First-principles data

## K2InCl5 in C2
HSE results
formation energy: -1.69 eV per atom

## ordered SrZn0.5Cd0.5OSe in Cm
GGA-PBEsol results
hole mass (harmonic mean over directions): 0.395 m_e
shear modulus (Hill average): 24.70 GPa
Young's modulus (Hill average): 64.94 GPa
Poisson's ratio (Hill average): 0.315
longitudinal speed of sound in a polycrystal: 4.204 km/s

## ordered Ge0.4Si0.6 in R3m
GGA-PBEsol results
volume: 21.0 Å³ per atom

## HgSnAsSb in R3m
LDA results
density of states within about 0.2 eV of the Fermi level: 0.102 states/eV per atom

## SrAu2PdGe in Imm2
r²SCAN results
theoretical band gap: 0.00 eV

## PtRuAl2 in Fm-3m
LDA results
volume: 13.2 Å³ per atom

## ZrTe (zirconium monotelluride) in P-6m2
TM results
theoretical band gap: 0.00 eV

## Mg4CuZn in I422
HSE results
density of states within about 0.4 eV of the Fermi level: 0.306 states/eV per atom

## CGe2Si5 in P3m1, shear strain of +0.75% between the [11-20] and [1-100] directions
rSCAN results
theoretical band gap: 0.00 eV

## CuAl7 in C2/m
TM results
density of states within about 0.2 eV of the Fermi level: 0.376 states/eV per atom

## CaMg5Se6 in Cm
r2SCANh results
theoretical band gap: 3.82 eV

## ordered Mg0.25Zn0.75Se in Amm2
GGA-PBEsol results
electron effective mass: 0.13 electron masses

## Mg2AgInS4 in Cm
GGA-PBEsol results
remark: doubtful
static dielectric constant: 9.4

## cinnabar-type HgSe in P3221, +3% biaxial strain in the (11-20) plane, other dimensions held
r2SCAN+D3(BJ) results
energy relative to the unstrained cell: 7.449 meV/atom
mean in-plane stress, positive in tension: 1.362 GPa

## ScInS2 in R-3m, -1.5% isotropic strain within the (0001) plane
r²SCAN results
volume: 22.2 Å³ per atom

## Rh (elemental rhodium) in P6_3/mmc
MS2 results
density of states within about 0.2 eV of the Fermi level: 1.349 states/eV per atom
energy relative to the fcc structure: 35.11 meV/atom